compound & symmetry & case & functional & remark & result \\
\hline
tetragonal Ti$_{3}$Ag$_{4}$ & #139 & v$_{Ag}$[0] defect (next to 9 Ag and 5 Ti), 35-atom host supercell, Ag-rich regime & DFT (r2SCAN) & - & formation energy 1.04 eV \\
tetragonal cadmium carbodiimide(110) surface & #122 & thickness t = 13.8 Å & r2SCAN+D3(BJ) & doubtful: it includes the strain energy of another functional's geometry & specific surface energy 0.38 J m⁻² \\
monoclinic GaAl$_{2}$P$_{3}$ & #6 & Si$_{P}$ defect (site 4 of 6), 1-in-12 replacement & MACE-MPA-0 (machine-learned potential) & - & substitutional energy 1.44 eV \\
TaTiW4Re8 & Amm2 & - & DFT (r2SCAN) & - & average bond length from Ta to its 8 closest atoms 2.734 angstrom \\
Y6ScGaN8 & P2/m & neutral N vacancy (site 1 of 4), 32-atom cell & hybrid DFT (HSE06) & - & calculated largest eigenvalue gap in the neighborhood of the Fermi level 1.104 eV; calculated energy separation between the highest filled and lowest empty states 0.000 eV \\
hexagonal YCu$_{3}$Al$_{2}$ & #191 & - & rev-vdW-DF2 & - & near-Fermi-level density of states (DOS, window half-width ≈ 0.4 eV) 0.460 states/eV per atom \\
tetragonal MnFe$_{2}$Pt$_{2}$Ni(110) surface & #123 & thickness t = 7.6 Å & DFT (r2SCAN) & not the ground state & E$_{vac}$ − E$_{F}$ 4.73 eV \\
monoclinic Cs$_{5}$H$_{4}$Br & #12 & v$_{Cs}$[0] defect (next to 6 H), 30-atom simulation cell & DFT (r2SCAN) & - & total spin moment per cell 1 Bohr magnetons; largest on-site spin moment 0.127 Bohr magnetons \\
monoclinic MgAuAg$_{3}$ & #15 & - & DFT (PBEsol) & - & near-Fermi-level density of states (DOS, window half-width ≈ 0.4 eV) 0.271 states/eV per atom \\
Zr3Ge2SiN8 & Imm2 & Bi substituting for Zr (6-fold site), 1 in 6 & DFT (r2SCAN) & doubtful: it relaxed to a cell whose proportions differ from the given one's by over 8% & substitutional energy 6.62 eV \\
Rb2NiCl5 & I4mm & - & EV93 & - & calculated largest eigenvalue gap in the neighborhood of the Fermi level 0.757 eV; calculated energy separation between the highest filled and lowest empty states 0.757 eV \\
hexagonal SnMoTe$_{4}$ & #187 & Sn$_{Te}$[0] defect (next to 3 Sn), 24-atom cell, μ$_{i}$ = μ$_{i}$(pure element) & PET-MAD-S 1.6 (machine-learned potential) & doubtful: it includes the strain energy of another functional's geometry & formation energy -0.10 eV \\
tetragonal BaAl$_{2}$Sn$_{2}$(100) surface & #129 & thickness t = 5.1 Å & DFT (r2SCAN) & - & E$_{vac}$ − E$_{F}$ 3.78 eV \\
tetragonal Ca$_{2}$IrInN & #123 & Ge$_{In}$ defect, 1-in-6 replacement & HISS & - & near-Fermi-level density of states (DOS, window half-width ≈ 0.4 eV) 0.382 states/eV per atom \\
orthorhombic Sc$_{2}$Ag$_{3}$Ga$_{2}$(100) surface & #65 & thickness t = 10.3 Å & DFT (PBEsol) & - & near-Fermi-level density of states (DOS, window half-width ≈ 0.2 eV) 0.608 states/eV per atom \\
monoclinic NbTeSeI$_{2}$ & #12 & isolated sheet, layer count 2 & TASK & - & E$_{vac}$ − E$_{VBM}$ 4.92 eV \\